r2SCAN+rVV10 predicts that a ferroelectric Pca2_1 Hf$_{0.5}$Zr$_{0.5}$O$_2$(001) film sandwiched between W(110) electrodes under short-circuit conditions (8 cation planes thick, ordered alloy, bcc W strained to fit the film, abrupt single-domain model, polarization counted from cubic fluorite, with 1/2 O removed and 1/2 F added for each outermost cation at its top interface, polarized toward the top interface, at the interface that the polarization points away from) (remark: not checked against measurements) has a d$_{int}$ (last cation plane of the film to first plane of the electrode) of 2.80 Å, a buckling of the first electrode layer of 0.22 Å, a total Bader charge in the interface-side half of the electrode slab of 3.23 e/nm², an average net Bader charge of the outermost O in the film of -1.26 e and a maximum height of the film's O atoms above its outermost cation plane of 1.49 Å.
r²SCAN predicts that a vacancy of Al in rhombohedral LaAlO3 in R-3c (charge -3, atom: Al with 6 O at 1.81 to 1.92 Å, 3.8 Å from the defect) has a ground-state Bader charge of Al of 2.51 e and a Bader charge difference Δq of Al (defective minus pristine crystal) of -0.01 e.